Calculated properties

Formula  Space group  Case  Theory  Remark  Ionisation energy [eV]
Ag2TeSeS2  #9  (010) surface, S-terminated, with Ag beneath, from the bulk band edges  HSE06  -  6.26
Ba3ZnTa2O9  P-3m1  (10-11) surface, ending in half a plane of ZnO2 over BaO, from the bulk band edges  HSE06  -  6.37
Rb3Mn2Cl7  I4/mmm  (112) surface, ending in Rb over Cl and 2 Cl, from the bulk band edges  r2SCAN+U+rVV10  -  6.11
NaRbO  #129  (100) surface, NaRbO-terminated, with NaRbO beneath, from the bulk band edges  r²SCAN  -  2.72
Ba2CoSi2O7  P-421m  (101) surface, ending in O (out of SiO3) over Ba, SiO2 (out of SiO3) and Co, from the bulk band edges  r2SCAN+U  -  4.68
C8H8Br2CoN2S2  C2/c  (010) surface, ending in 2 Br over 4 H, from the bulk band edges  HSE06  -  6.93
Ga2GeO4  #40  (100) surface, O-terminated, with Ga beneath, from the bulk band edges  HSE06  -  7.21
KNd2CuS4  Cmcm  (001) surface, ending in half a plane of KCuS over S, from the bulk band edges  HSE06  4f levels left out  5.47